Computed values

compound & method & theoretical E$_g$ [eV] & measured \\
\hline
L12 CuAu$_3$ & r²SCAN & 0.0 & band gap = 0 eV (ordered L1_2, metallic, no gap) \\